Simulation summary

Formula	Case	Theory	Remark	Result
a bilayer of ZrSSe (S-Zr-Se from the bottom) on HfSe2 midway between AbC AcB and AbC BaC stacking	sites lettered from the bottom, anions in capitals, strained to a common lattice	HSE06-D3(BJ) on r2SCAN+rVV10 geometries	not checked against measurements; sensitive to the layer spacing, which this method didn't relax	energy relative to AbC AcB stacking 18.87 meV per unit cell
antiparallel bilayer of CdI2-type CaCl2 with its upper layer shifted 1/6 of the cell's long diagonal from AbC CbA stacking	sites lettered from the bottom, anions in capitals, AbC AcB is at 1/3	r2SCAN+rVV10	not checked against measurements	energy relative to AbC AcB stacking 45.56 meV per unit cell; interlayer spacing between the facing atomic planes 3.427 Å; electrostatic potential step (vacuum above minus below) -9.7 mV
bilayer of HfSSe (S-Hf-Se from the bottom) with its upper layer shifted 5/12 of the cell's long diagonal from AbC CbA stacking	sites lettered from the bottom, anions in capitals, AbC AcB is at 1/3	r2SCAN+rVV10	not checked against measurements	energy relative to AbC AcB stacking 6.53 meV per unit cell; interlayer spacing between the facing atomic planes 3.199 Å; electrostatic potential step (vacuum above minus below) -67.1 mV
antiparallel MgBr₂/HfSe₂ heterobilayer (MgBr₂ on top) in AbC CbA stacking	sites lettered from the bottom, anions in capitals, strained to a common lattice	LDA	not checked against measurements	energy relative to AbC AcB stacking 52.97 meV per unit cell; interlayer spacing between the facing atomic planes 3.677 Å; electrostatic potential step (vacuum above minus below) 122.2 mV
a bilayer of PtSSe (S-Pt-Se from the bottom) on PtSe2 with its upper layer shifted 1/6 of the cell's long diagonal from AbC CbA stacking	sites lettered from the bottom, anions in capitals, strained to a common lattice, AbC AcB is at 1/3	r2SCAN+rVV10	not checked against measurements	energy relative to AbC AcB stacking 72.33 meV per unit cell; interlayer spacing between the facing atomic planes 3.424 Å; electrostatic potential step (vacuum above minus below) 605.7 mV
a bilayer of ZrSSe (S-Zr-Se from the bottom) on ZrSe2 in AbC CbA stacking	sites lettered from the bottom, anions in capitals, strained to a common lattice	r2SCAN+rVV10	not checked against measurements	energy relative to AbC AcB stacking 64.97 meV per unit cell; interlayer spacing between the facing atomic planes 3.624 Å; electrostatic potential step (vacuum above minus below) -92.7 mV
HfSSe/SnS₂ heterobilayer (HfSSe on top, ordered Se-Hf-S from the bottom) at the midpoint between the AbC AcB and AbC BaC stackings	sites lettered from the bottom, anions in capitals, strained to a common lattice	LDA	not checked against measurements	energy relative to AbC AcB stacking 9.20 meV per unit cell; interlayer spacing between the facing atomic planes 3.000 Å; electrostatic potential step (vacuum above minus below) 62.2 mV
heterobilayer of ZrSSe atop ZrS₂ obtained from AbC CbA stacking by shifting the upper layer 5/6 of the cell's long diagonal, Se-Zr-S from the bottom	sites lettered from the bottom, anions in capitals, strained to a common lattice, AbC AcB is at 1/3	r2SCAN+rVV10	not checked against measurements	energy relative to AbC AcB stacking 40.04 meV per unit cell; interlayer spacing between the facing atomic planes 3.409 Å; electrostatic potential step (vacuum above minus below) 61.6 mV